Computed values

ωB97M-V//r²SCAN+rVV10 predicts that an inhibitor layer of CF3C2H4SH (bound by CF3C2H4SH + OH* → C3H4SF3* + H2O) on amorphous HfO₂ film surface with an areal OH density of 6.7/nm² (1.19 nm² cell) (remark: r2SCAN+rVV10 missed its lab check on layers' densities and losses; one patch of a glass that a learned potential made) has a reaction energy per added molecule (from 0 to 0.8 per nm²) of -0.25 eV.